Computed values

When the etch step (*O)SiF3 + Cl(g) → *O• + SiClF3(g) (Cl• breaking the last Si-O back bond, from the Si side; once the site has reacted with 1 HF) on a-SiO2 with 4.1 F/nm² (initial first coordination shell of one Si: F at 1.56, 1.56, 1.57 Å and O at 1.60 Å, in-plane cell area 1.45 nm²) is calculated with r2SCAN+rVV10 (remark: this method missed its lab check on barriers; one patch of a glass that a learned potential made; one site of one small amorphous model; semilocal DFT tends to lower or remove radicals' barriers; the surface is metastable, as it has a lower form), the intrinsic barrier from the adsorbed state is 1.05 eV, the reverse barrier height referenced to the adsorbed products is 0.03 eV and the Ea,overall (largest rise from any state to a later one, incl. desorption) is 1.50 eV.